Calculated properties

With TPSS, we obtain for In2Al2AsBi3 (P-4m2, #115) a formation energy from the elements of 0.03 eV/atom. With LDA (VWN), we obtain for InGaAl2Sb2As2 (Cm, #8) (+3.6% [010] uniaxial strain) a computed minimum direct band gap of 0.197 eV. Calculations on Li2CdSiSeSTe2 (Cm, #8) with DFT-PBEsol yield a G_VRH of 13.46 GPa, a Hill Young's modulus E_H of 35.62 GPa, a maximum phonon frequency at Γ (simulation cell) of 463.2 1/cm, a mixing energy relative to Li2CdSiSe2Te2 and Li2CdSiS2Te2 in the Fmm2 structure of -1.754 meV atom⁻¹, a Poisson's ratio (Voigt–Reuss–Hill average) of 0.323 and a longitudinal sound velocity v_l (polycrystalline) of 3.480 km s⁻¹. Calculations on VMo3 (Fm-3m, #225) with RPA@r2SCAN yield an enthalpy of mixing ΔH_mix with respect to pure Im-3m molybdenum and Im-3m vanadium of -84.80 meV atom⁻¹.